Calculations on an O atom (bonded to 1 In, 1 Ga and 2 Zn; 2.92 Å from the defect) at interstitial H (charge +1; as a hydroxyl; nearest metals Ga at 2.3 Å, Zn at 2.5 Å, Zn at 2.5 Å, In at 2.6 Å and Zn at 2.7 Å) in amorphous InGaZnO$_{4}$ (a-InGaZnO$_{4}$) with HSE06 on r2SCAN geometries (remark: such values missed their lab check; a learned potential made the glass) yield a quadrupole coupling C_Q of ¹⁷O of 2.87 MHz.